We ran r2SCAN on Be4SO3 [Amm2] and found that its harmonic mean of the directional hole effective masses is 0.499 m0, its maximum phonon frequency at Γ (simulation cell) is 912.2 cm⁻¹ and its formation energy referenced to the P42/mnm phases of BeO and BeS is 260.8 meV atom⁻¹.